DFT results

formula & case & theory & remark & result \\
\hline
CaSnO3/LaScO3 on LaScO3(001) & - & a dielectric-dependent hybrid with spin–orbit coupling & - & hole barrier from the first layer into the second -0.688 eV; computed first layer's gap 4.529 eV; computed second layer's gap 6.168 eV \\
Ti$_5$Sn$_3$/BeTe (001) stack & - & r2SCAN & - & interface energy 0.51 J/m² \\
RuAl on 3C-SiC(110) & - & r2SCAN & - & interface energy 1.82 J/m² \\
NiAl/Si (100) stack & - & r2SCAN & - & interface energy 1.10 J/m² \\
NiGe(010)/Ge(001) interface with P substituted for Ge & 0.78×10¹⁴ cm⁻² & r2SCAN & the reference site may not be converged; an idealized interface; this method failed its lab check & segregation energy (from the interior of Ge) -1.12 eV; segregation energy (from the interior of NiGe) -0.26 eV \\
film of Li (110) on La$_2$SiO$_5$ (−101) & - & r²SCAN+rVV10 & - & spacing 1.54 Å \\
amorphous Hf0.6La0.4O1.8 on Ge & - & r2SCAN & a learned potential made the glass; this method failed its lab check & insulator density 7.774 g/cm³; insulator's optical permittivity 4.109 \\
Hf (10-11) (P6$_3$/mmc)/SrZrO$_3$ (110) (Pm-3m) Schottky contact & - & r²SCAN+rVV10 with HSE06 band edges & this method failed a lab check: a barrier's change between two metals on one substrate & electron barrier 0.26 eV; hole barrier 4.59 eV \\
SrHfO$_3$ (010) (Pnma)/PbTiO$_3$ (100) (P4mm) interface & - & r²SCAN+rVV10 & - & work of separation 3.05 J/m²; shortest distance across 1.92 Å; interface dipole -2.32 eV \\
bilayer with MoSSe on top of W$_{0.5}$Mo$_{0.5}$S$_2$ & - & HSE06 with r²SCAN's spin-orbit shift & - & computed lower sheet's gap 2.051 eV; computed upper sheet's gap 1.938 eV \\
R3m NiS(11-20) on P42/mnm CrO2(100) & - & r²SCAN+rVV10 & - & work of separation 0.90 J/m²; shortest distance across 1.58 Å; contact potential -1.12 eV \\
BaTi$_{0.5}$Zr$_{0.5}$O$_3$/KNbO$_3$ interface on SrSnO$_3$(001) & - & a dielectric-dependent hybrid with spin–orbit coupling & - & hole barrier from the first layer into the second -0.245 eV; computed first layer's gap 4.103 eV; computed second layer's gap 2.796 eV \\
B$_{0.6}$Be$_{0.4}$O$_{1.3}$/4H-SiC stack & - & r²SCAN with hybrid band edges & a learned potential made the glass & hole barrier 3.782 eV \\
HfSn on CdTe(110) & - & r²SCAN with HSE06 band edges & this method failed its lab check & electron barrier 0.08 eV; hole barrier 1.16 eV \\
crystalline HfTiN$_2$ on a ZrO$_2$ substrate, with 4.5 O/nm² at the interface & - & r2SCAN & a learned potential made the glass & work function of the parted electrode 6.089 eV \\
ErSi/InAlAs$_2$ (110) stack & - & r2SCAN & - & interface energy 0.31 J/m² \\
ML WSSe (S side down)/As (0001) & - & r²SCAN+rVV10 & - & unrelaxed work of separation 0.268 J/m²; spacing 3.371 Å; work function of the contact 4.350 eV; change of vacuum level on adding the sheet -0.665 eV \\
V$_3$B$_2$/InGaP$_2$ (110) stack & - & r2SCAN & - & interface energy 1.11 J/m² \\
film of Au (111) on OsO$_2$ (101) & - & r²SCAN+rVV10 & - & work of separation 1.23 J/m²; work of adhesion (at most twice the metal's surface energy) 1.23 J/m²; contact angle 90 degrees; spacing 2.09 Å \\
KPrTe$_2$ (10-14) (R-3m)/AlP (110) (F-43m) interface & - & r²SCAN+rVV10 & - & work of separation 0.39 J/m²; shortest distance across 2.73 Å; interface dipole -0.53 eV \\
Ti$_2$AlN (0001) (P6$_3$/mmc)/Ir$_3$Si$_4$ (100) (Pnma) interface & - & r²SCAN+rVV10 & - & work of separation 4.61 J/m²; shortest distance across 2.29 Å; contact potential 0.10 eV \\
Te in place of Ge or Si at the interface of Ge on Si0.25Ge0.75(001) & 1.59×10¹⁴ per cm² & HSE06 & the alloy is an ordered stand-in & energy relative to the main interface site (in place of Ge, in the interior of Si0.25Ge0.75) 0.03 eV; energy relative to the main interface site (in place of Si, in the third atomic layer of Si0.25Ge0.75) -0.01 eV; energy relative to the main interface site (in place of Ge, in the first atomic layer of Si0.25Ge0.75) 0.00 eV; energy relative to the main interface site (in place of Ge, in the interior of Ge) 0.04 eV \\
I4/mcm Zr2Ni(110) on Fm-3m Pb(111) & - & r²SCAN+rVV10 & - & work of separation 2.39 J/m²; shortest distance across 2.93 Å; contact potential -0.17 eV \\
film of Tl (0001) on diamond-structured C (111) & - & r²SCAN+rVV10 & this method failed its lab check & work of separation 0.67 J/m²; work of adhesion (at most twice the metal's surface energy) 0.67 J/m²; contact angle 64 degrees \\